DFT results

Within DFT (r2SCAN), CaTiRhAgBi3 (No. 25) is found to have a magnetic moment of 0.0 Bohr magnetons per atom.